Calculated properties

the reaction Mo((CH3)3CN)2(N(CH3)2)2* + O* → Mo((CH3)3CN)2(CH3NCH2)(N(CH3)2)* + OH* on Mo(110) precovered with 4.6 O per nm², 1.75 nm² cell by harmonic transition-state theory on RPBE//rev-vdW-DF2 (remark: may be too fast, as any rise to the separated fragments isn't counted) → log10 of the forward rate constant in s⁻¹ (200 °C, per site at unit coverages) -4.4, log10 of the forward rate constant in s⁻¹ (300 °C, per site at unit coverages) -1.5, log10 of the forward rate constant in s⁻¹ (400 °C, per site at unit coverages) 0.6
step in which adsorbed C2H2 and adsorbed O react to give adsorbed CHC and adsorbed OH on Co(0001) by harmonic transition-state theory on rev-vdW-DF2 (remark: this method missed its lab check on barriers) → log10 of the forward rate constant in s⁻¹ (200 °C, per site at unit coverages) -0.9, log10 of the forward rate constant in s⁻¹ (300 °C, per site at unit coverages) 1.6, log10 of the forward rate constant in s⁻¹ (400 °C, per site at unit coverages) 3.4, log10 of the backward rate constant in s⁻¹ (300 °C, per site at unit coverages) 6.1
reaction Ti(N(CH3)2)2Cl2* + H* → Ti(N(CH3)2)2Cl* + HCl* on Al-terminated Al3Ti(110) by harmonic transition-state theory on r2SCAN+rVV10//rev-vdW-DF2 (remark: the same calculation in rev-vdW-DF2 missed its lab check on barriers) → log10 of the forward rate constant in s⁻¹ (200 °C, per site at unit coverages) -7.2, log10 of the forward rate constant in s⁻¹ (300 °C, per site at unit coverages) -3.6, log10 of the forward rate constant in s⁻¹ (400 °C, per site at unit coverages) -1.0, log10 of the backward rate constant in s⁻¹ (300 °C, per site at unit coverages) 6.6
bond-breaking step Al(CH3CH(CH2)CH3)Cl2_ads → Al(CH3CH(CH2)CH3)Cl_ads + Cl_ads on the Al/Rh-terminated RhAl(110) slab by harmonic transition-state theory on r2SCAN+rVV10//rev-vdW-DF2 (remark: the same calculation in rev-vdW-DF2 missed its lab check on barriers; no saddle was found on the path) → log10 of the forward rate constant in s⁻¹ (200 °C) 13.0, log10 of the forward rate constant in s⁻¹ (300 °C) 13.1, log10 of the forward rate constant in s⁻¹ (400 °C) 13.1, log10 of the backward rate constant in s⁻¹ (300 °C, per site at unit coverages) 12.4, log10 of the reaction probability per collision from the gas (300 °C) 0.0
dissociation of Ta(NH3)Cl2* into Ta(NH3)Cl* and Cl* on N-terminated ε-TaN(10-11) by harmonic transition-state theory on rev-vdW-DF2 (remark: this method missed its lab check on barriers) → log10 of the forward rate constant in s⁻¹ (200 °C) 11.4, log10 of the forward rate constant in s⁻¹ (300 °C) 11.7, log10 of the forward rate constant in s⁻¹ (400 °C) 12.0, log10 of the backward rate constant in s⁻¹ (300 °C, per site at unit coverages) 7.9
the reaction NH3* → NH2* + H* on W(110) by harmonic transition-state theory on RPBE//rev-vdW-DF2 → log10 of the forward rate constant in s⁻¹ (200 °C) 3.3, log10 of the forward rate constant in s⁻¹ (300 °C) 4.8, log10 of the forward rate constant in s⁻¹ (400 °C) 5.9, log10 of the backward rate constant in s⁻¹ (300 °C, per site at unit coverages) -1.6, log10 of the reaction probability per collision from the gas (300 °C) -4.7
the reaction RhCl(PF3)2* → Rh(PF3)2* + Cl* on Rh(111) precovered with 5.1 H per nm², 1.57 nm² cell by harmonic transition-state theory on optB88-vdW//rev-vdW-DF2 (remark: the same calculation in rev-vdW-DF2 missed its lab check on clean surfaces' barriers; it may split as it lands; may be too fast, as any rise to the separated fragments isn't counted) → log10 of the forward rate constant in s⁻¹ (200 °C) 12.0, log10 of the forward rate constant in s⁻¹ (300 °C) 12.2, log10 of the forward rate constant in s⁻¹ (400 °C) 12.3
reaction Ti(HN(CH3)2)(N(CH3)2)2(NH2)(Cp)* → Ti(N(CH3)2)2(NH2)(Cp)* + HN(CH3)2* on N/Ti-terminated TiN(100) by harmonic transition-state theory on optB88-vdW//rev-vdW-DF2 (remark: the same calculation in rev-vdW-DF2 missed its lab check on barriers) → log10 of the forward rate constant in s⁻¹ (200 °C) 13.0, log10 of the forward rate constant in s⁻¹ (300 °C) 13.0, log10 of the forward rate constant in s⁻¹ (400 °C) 13.0, log10 of the backward rate constant in s⁻¹ (300 °C, per site at unit coverages) -3.0